Simulation summary

[GGA-PBEsol] orthorhombic InLaPo2(110) surface in No. 38, 9.7 Å thin film: calculated direct band gap = 0.533 eV
[HSE] cubic Mo6SbAs in No. 200: electronic density of states near the Fermi level (within about 0.4 eV) = 0.419 states/eV per atom
[HSE] rhombohedral Al4CdSb4S(11-20) surface in No. 160, 8.7 Å thin film: surface energy = 0.55 J m-2
[HSE] hexagonal Bi3TiBa(10-10) surface in No. 194, 6.5 Å thin film: work function = 3.82 eV
[WC] hexagonal SrHOBr in No. 186: volume = 19.5 Å^3/atom
[r²SCAN] monoclinic In2Co3O8(110) surface in No. 12, 9.9 Å thin film: electronic density of states near the Fermi level (within about 0.2 eV) = 0.328 states/eV per atom, spin polarisation in the vicinity of the Fermi level = -24.82 %, maximum local spin moment = 1.904 μ_B
[r²SCAN] tetragonal Sn7Ir5 in No. 107, In_Sn defect (site 1 of 3), 1-in-21 replacement: lattice constant a = 8.568 Å, unit cell dimension c = 6.518 Å, mean distance between the dopant and its 5 nearest neighbours = 2.782 Å, change in cell volume per atom = 0.004 %
[HSE03] orthorhombic Ag2H2F5(010) surface in No. 71, 7.2 Å thin film: work function = 7.82 eV
[GGA-PBEsol] rhombohedral OsBaF6(11-20) surface in No. 148, 7.5 Å thin film: magnetic moment per atom = 0.25 μB per atom
[r²SCAN] tetragonal AgAu2Mn in No. 119: magnetic moment per atom = 1.11 μB per atom
[HSE] hexagonal PtTmP in No. 187: magnetic moment per atom = 0.47 μB per atom
[LDA] Ga4AlAsSb4 in Cm, neutral Ga vacancy (site 2 of 4), 30-atom cell, from the pure elements (remark: doubtful: it includes the strain energy of another functional's geometry): formation energy E_f = 2.55 eV
[SCAN+rVV10] triclinic TiCsSeS2(110) surface in No. 2, 13.7 Å thin film: electron affinity (EA) = 3.64 eV
[PET-OMAD-S (machine-learned potential)] tetragonal GaPdRuHf in No. 119: heat of formation = -0.66 eV per atom
[PET-OMat-S (machine-learned potential)] rhombohedral Y2SiSe in No. 166: compression modulus = 64 GPa
[GGA-PBEsol] rhombohedral TlLi2AsI6 in No. 148: me* = 0.47 m0